DFT results

1. La2YRh (Pnma): DFT (r2SCAN) net magnetic moment 0.13 μB per atom
2. Zr2Ti3Nb2 (C2/m): DFT (r2SCAN) net magnetic moment 0.21 μB per atom